* BaO4H2 [No. 56]: r²SCAN, of the electrons alone, at long wavelengths refractive index 1.690, Δn 0.059
* copper vanadium selenide (Cu3VSe4) [No. 31]: r²SCAN, of the electrons alone, at long wavelengths refractive index 3.192, Δn 0.485
* dolomite-type SrSnB2O6: r²SCAN, of the electrons alone, at long wavelengths refractive index 1.736, Δn 0.118
* trisodium niobate (Na3NbO4) [No. 121]: r²SCAN, of the electrons alone, at long wavelengths refractive index 1.596, Δn 0.003
* KAg3S2 [P-3m1]: r²SCAN, of the electrons alone refractive index 2.193, Δn 0.298
* calcium thiocyanate (Ca(SCN)2) [No. 14]: r²SCAN, of the electrons alone, at long wavelengths refractive index 1.770, Δn 0.486
* calcium perrhenate (CaRe2O8) [No. 126]: r²SCAN, of the electrons alone, at long wavelengths refractive index 1.621, Δn 0.026
* ZrYbO3 [No. 161]: r²SCAN, of the electrons alone, at long wavelengths refractive index 2.952, Δn 0.179